First-principles data

crystal  space group  method  result  lab value
GeTi$_3$O$_8$  C2  PBE  density 1.994 g/cm³; mean distance to the nearest neighbour 1.789 Å; lattice constant a 8.306 Å; lattice constant b 8.309 Å; lattice constant c 8.307 Å; β of the conventional cell 90.00 °  -
cubic GeS  Fm$\bar{3}$m  PBEsol  density 4.577 g/cm³; mean distance to the nearest neighbour 2.668 Å; lattice constant a 5.336 Å; mean distance from the S site to its 6 nearest neighbours 2.668 Å  GeS (amorphous): density = 3.31 g/cm³
ZrSnS$_4$  Cmmm  PBEsol  density 4.116 g/cm³; mean distance to the nearest neighbour 2.507 Å; lattice constant a 8.507 Å; lattice constant b 8.627 Å; lattice constant c 3.718 Å; mean distance from the Zr site to its 6 nearest neighbours 2.529 Å  -
In$_2$PN  R3m  r2SCAN  density 5.587 g/cm³; mean distance to the nearest neighbour 2.275 Å; lattice constant a 3.841 Å; lattice constant c 19.16 Å; mean distance from the N site to its 4 nearest neighbours 2.266 Å  -